V2CGe (R3m, #160); PBEsol; Drude plasma energy (along c): 3.458 eV; resistivity times mean free path, ρλ (mean over directions): 10.86 10⁻¹⁶ Ω m²; resistivity times mean free path, ρλ (in the basal plane): 9.790 10⁻¹⁶ Ω m²; resistivity times mean free path, ρλ (along c): 13.88 10⁻¹⁶ Ω m²; energy relative to the P63/mmc structure: 27.18 meV/atom; Poisson's ratio (Hill average): 0.259
hafnium palladium antimonide Hf2PdSb3 (P-4m2, #115); r2SCAN (remark: doubtful); Drude plasma energy (along c): 1.498 eV; resistivity times mean free path, ρλ (along c): 76.29 10⁻¹⁶ Ω m²
titanium niobium germanide TiNbGe (P4/nmm, #129); r2SCAN (remark: doubtful); Drude plasma energy (along c): 2.891 eV; resistivity times mean free path, ρλ (along c): 25.72 10⁻¹⁶ Ω m²
Ba-Sr-Ir-Ga compound BaSrIrGa (R3m, #160); PBEsol (remark: doubtful); Drude plasma energy (along c): 1.955 eV; resistivity times mean free path, ρλ (along c): 42.79 10⁻¹⁶ Ω m²
Ba-Ca-Cu-Ag compound BaCaCu2Ag2 (P-3m1, #164); r2SCAN (remark: doubtful); Drude plasma energy (along c): 2.842 eV; resistivity times mean free path, ρλ (along c): 34.42 10⁻¹⁶ Ω m²
Ta-Cu-Al compound Ta2CuAl (I4/mmm, #139); PBEsol (remark: doubtful); Drude plasma energy (along c): 3.033 eV
CoCuAl2 (P4/mmm), on the lattice of TiCuAl2; r2SCAN; Drude plasma energy (along c): 6.619 eV; resistivity times mean free path, ρλ (mean over directions): 11.79 10⁻¹⁶ Ω m²; resistivity times mean free path, ρλ (along c): 9.347 10⁻¹⁶ Ω m²
Pt-Ni-Cu-Al compound PtNiCuAl3 (P4mm, #99); PBEsol (remark: doubtful); Drude plasma energy (along c): 5.104 eV
zirconium palladium nitride Zr2PdN (R-3m, #166); PBEsol (remark: doubtful); Drude plasma energy (along c): 2.459 eV; resistivity times mean free path, ρλ (along c): 28.22 10⁻¹⁶ Ω m²
magnesium lanthanum indium nitride MgLa2InN (P4/mmm, #123); r2SCAN (remark: doubtful); Drude plasma energy (along c): 2.213 eV
La2CuZnSi2 (P-6m2); PBEsol (remark: doubtful: two programs disagree under PBEsol); Drude plasma energy (along c): 1.422 eV; resistivity times mean free path, ρλ (along c): 43.35 10⁻¹⁶ Ω m²
calcium yttrium antimonide CaYSb (P4/nmm, #129); r2SCAN (remark: doubtful); Drude plasma energy (along c): 1.484 eV; resistivity times mean free path, ρλ (along c): 70.80 10⁻¹⁶ Ω m²